[r²SCAN] monoclinic hafnium(IV) oxide (P2₁/c), Si_Hf–W_Hf center, in its lowest form at each charge (remark: the supercell may bias an open shell's anisotropy; not checked against measurements): lowest principal elastic dipole moment at charge +1 and EF = Ev (positive sign: defect expands the lattice) = -20.9 eV, middle eigenvalue of the elastic dipole tensor, charge state +1, EF at the valence band maximum (positive for lattice expansion) = -2.8 eV, elastic dipole tensor, max. principal value (q = +1, EF at VBM, > 0 for expansion) = -1.3 eV